DFT results

r²SCAN+rVV10 gives MoCl5 adsorbed on a full inhibitor layer of hexafluoroacetylacetone (enol) (bound by Hhfac → C5HO2F6* + ½ H2; 2.0 per nm²) on W(110) (clean surface) (A = 1.48 nm² per cell) (remark: not checked against measurements) a molecular adsorption energy (negative if bound) of -3.03 eV. rev-vdW-DF2//r²SCAN+rVV10 predicts that HfI4 adsorbed on a full inhibitor layer of butylphosphonic acid (bound by BuPO3H2 + OH* → PC4H10O3* + H2O; 3.3 per nm²) on a-HfO2 (6.7 OH/nm²) (A = 1.19 nm² per cell) (remark: not checked against measurements; one patch of a glass that a learned potential made) has a molecular adsorption energy (negative if bound) of -0.53 eV. rev-vdW-DF2//r²SCAN+rVV10 predicts that H2 adsorbed on a full inhibitor layer of butylphosphonic acid (bound by BuPO3H2 → PC4H10O3* + ½ H2; 5.7 per nm²) on Ru(0001) (clean surface) (A = 1.57 nm² per cell) (remark: r2SCAN+rVV10 missed its lab check on layers' densities and losses; includes a rearrangement of the surface) has a molecular adsorption energy (negative if bound) of -0.24 eV. optB88-vdW//r²SCAN+rVV10 predicts that Si2Cl6 adsorbed on Cu(111) (clean surface) (A = 0.88 nm² per cell) (remark: not checked against measurements; a lower, reacted state exists) has a molecular adsorption energy (negative if bound) of -0.68 eV. rev-vdW-DF2//r²SCAN+rVV10 predicts that HfCl4 adsorbed on a full inhibitor layer of acetic acid (bound by AcOH → C2H3O2* + ½ H2; 7.2 per nm²), less one molecule per cell, on Pt(111) (clean surface) (A = 1.67 nm² per cell) (remark: not checked against measurements) has a molecular adsorption energy (negative if bound) of -0.75 eV. r²SCAN+rVV10 predicts that MoCl5 adsorbed on a full inhibitor layer of trimethylamine (bound by NMe3 → C3H8N* + ½ H2; 3.3 per nm²), less one molecule per cell, on Mo(110) (clean surface) (A = 1.54 nm² per cell) (remark: not checked against measurements) has a molecular adsorption energy (negative if bound) of -5.85 eV. rev-vdW-DF2//r²SCAN+rVV10 gives tetraisopropoxohafnium adsorbed on OH-covered Cu2O(100) (5.6 bridging OH per nm²), a model for native Cu oxide (A = 1.43 nm² per cell) (remark: not checked against measurements; crowded by its periodic images; includes a rearrangement of the surface) a molecular adsorption energy (negative if bound) of -1.35 eV. ωB97M-V//r²SCAN+rVV10 gives bis(ethylcyclopentadienyl)ruthenium adsorbed on a full inhibitor layer of hexamethyldisilazane (bound by SiMe3(NHSiMe3) + H* → SiC3H9* + SiC3H11N; 0.7 per nm²) on methylated a-SiO2 slab modeling SiOCH, bearing 2.8 Si-CH3 groups and 1.4 OH groups per nm² (A = 1.45 nm² per cell) (remark: not checked against measurements; one patch of a glass that a learned potential made; the slab may have a lower form) a molecular adsorption energy (negative if bound) of -0.83 eV. rev-vdW-DF2//r²SCAN+rVV10 predicts that MoOCl4 adsorbed on a full inhibitor layer of acetic acid (bound by AcOH + OH* → C2H3O2* + H2O; 5.4 per nm²), less one molecule per cell, on amorphous Al2O3 with 7.2 OH per nm² (1.11 nm² cell) (remark: not checked against measurements; includes a rearrangement of the surface; one patch of a glass that a learned potential made; the reference layer relaxed to a lower form; the slab has a lower form) has a molecular adsorption energy (negative if bound) of -0.66 eV. HSE06-D3(BJ)//r²SCAN+rVV10 predicts that MoO2Cl2 adsorbed on a full inhibitor layer of 2,2,6,6-tetramethyl-3,5-heptanedione (enol) (bound by Hthd + NH2* → C11H19O2* + NH3; 1.7 per nm²) on amorphous Si3N4 film surface with NH2 and NH site densities of 4.3 and 4.3 nm⁻², respectively (A = 1.16 nm² per cell) (remark: not checked against measurements; one patch of a glass that a learned potential made; the slab has a lower form) has a molecular adsorption energy (negative if bound) of -0.46 eV. RPBE//r²SCAN+rVV10 gives H2 adsorbed on a full inhibitor layer of hexamethyldisilazane (bound by SiMe3(NHSiMe3) → Si2C6H18N* + ½ H2; 1.7 per nm²) on clean TiN (100) facet (A = 1.78 nm² per cell) (remark: r2SCAN+rVV10 missed its lab check on layers' densities and losses) a molecular adsorption energy (negative if bound) of 0.01 eV. ωB97M-V//r²SCAN+rVV10 gives HfCl4 adsorbed on a full inhibitor layer of (dimethylamino)trimethylsilane (bound by SiMe3(NMe2) + H* → SiC3H9* + C2H7N; 3.9 per nm²) on amorphous Ta2O5 with 4.7 OH per nm² (1.27 nm² cell) (remark: not checked against measurements; one patch of a glass that a learned potential made; the slab has a lower form) a molecular adsorption energy (negative if bound) of -0.48 eV.